DFT results

Ca₂SrBaSb₂O (Imm2, orthorhombic) | HSE06 | mean nearest-neighbour distance of Ca: 2.378 Å
Pb₃CaO₂Po₂ (Imma, orthorhombic) | HSE06 | mean nearest-neighbour distance of Ca: 2.180 Å
ordered Sr₁.₅Ca₀.₅SnO₄ (Amm2, orthorhombic) | HSE06 | mean nearest-neighbour distance of Ca: 2.306 Å